{"compound": "As dangling bond (backed by two Ga and one As) with Se in place of the As near the interface of Al2O3 on As-terminated GaAs(001)", "system": "site in GaAs, distance to interface 2 = 1.2 Å, lower (001) face with As termination, next to Al2O3", "method": "r²SCAN", "remark": "one site in one model; not checked against measurements", "passivation reaction energy (negative if exothermic) exchanging atoms with trigonal Se and grey As (Fermi level at mid-gap of GaAs) [eV]": -0.28}